DFT results

Within r2SCAN+rVV10, Ag2BiSbTe4 (space group I-4m2) is found to have an antimony 5s band centre (filled states only, Fermi level at zero) of -9.20 eV, a number of 5p electrons per antimony atom in filled states of 2.8, a number of 5s electrons per tellurium atom in filled states of 1.9, a tellurium 5s band centre (filled states only, Fermi level at zero) of -11.31 eV, a number of 5p electrons per tellurium atom in filled states of 4.4 and a tellurium 5p band centre (filled states only, Fermi level at zero) of -2.91 eV.

K2UZr2Te6 (space group C2/m, no. 12) was studied in r2SCAN+rVV10, where its zirconium 4d band centre (filled states only, Fermi level at zero) equals -3.10 eV, its number of 5s electrons per tellurium atom in filled states equals 1.7, its tellurium 5s band centre (filled states only, Fermi level at zero) equals -11.56 eV, its number of 5p electrons per tellurium atom in filled states equals 4.6 and its tellurium 5p band centre (filled states only, Fermi level at zero) equals -3.18 eV.

La8As3TeSe4 (space group R-3m, no. 166) was studied in r2SCAN+rVV10, where its selenium 4p band centre (filled states only, Fermi level at zero) equals -4.26 eV.

Zr2As2SeS (space group Imm2, no. 44) was studied in r2SCAN, where its selenium 4p band centre (filled states only, Fermi level at zero) equals -3.19 eV, its number of 3p electrons per sulfur atom in filled states equals 4.6 and its sulfur 3p band centre (filled states only, Fermi level at zero) equals -3.24 eV.

Within r2SCAN, U2W2C3 (space group C2/m, no. 12) is found to have a carbon 2p band centre (filled states only, Fermi level at zero) of -3.91 eV.

Within r2SCAN+rVV10, La2GaAs (space group Cmcm, no. 63) is found to have a gallium 4p band centre (filled states only, Fermi level at zero) of -1.31 eV, a number of 4s electrons per arsenic atom in filled states of 1.5, an arsenic 4s band centre (filled states only, Fermi level at zero) of -10.23 eV, a number of 4p electrons per arsenic atom in filled states of 3.8 and an arsenic 4p band centre (filled states only, Fermi level at zero) of -2.31 eV.

Within r2SCAN+rVV10, TaMo2Te4Se2 (space group R3m, no. 160) is found to have a tellurium 5p band centre (filled states only, Fermi level at zero) of -2.97 eV, a number of 4p electrons per selenium atom in filled states of 4.4 and a selenium 4p band centre (filled states only, Fermi level at zero) of -3.24 eV.

Within r2SCAN, neptunium arsenide (NpAs) (space group Fm-3m, no. 225) is found to have an arsenic 4p band centre (filled states only, Fermi level at zero) of -2.56 eV.

Within r2SCAN+rVV10, TlCuMnTe2Se (space group P2_1/m, no. 11) is found to have a selenium 4p band centre (filled states only, Fermi level at zero) of -3.16 eV.

Y2Co3NiAs4 (space group P-4m2, no. 115) was studied in r2SCAN, where its arsenic 4s band centre (filled states only, Fermi level at zero) equals -12.16 eV, its number of 4p electrons per arsenic atom in filled states equals 3.7 and its arsenic 4p band centre (filled states only, Fermi level at zero) equals -4.54 eV.

Within r2SCAN, CsPdPu2S4 (space group Cmcm) is found to have a plutonium 5f band centre (filled states only, Fermi level at zero) of -0.98 eV, a number of 3p electrons per sulfur atom in filled states of 4.6 and a sulfur 3p band centre (filled states only, Fermi level at zero) of -3.25 eV.

LaBi2 (space group Cmmm, no. 65) was studied in r2SCAN+rVV10, where its bismuth 6p band centre (filled states only, Fermi level at zero) equals -2.69 eV.